Task: estimate the GGA-PBEsol result for In2Al2NP3 [Cm].
Answer: V/N 20.3 A^3/atom

Q: What does rev-vdW-DF2 give for Hf4S5SeTe2 [Pm]?
A: The V/N is 24.7 A^3/atom.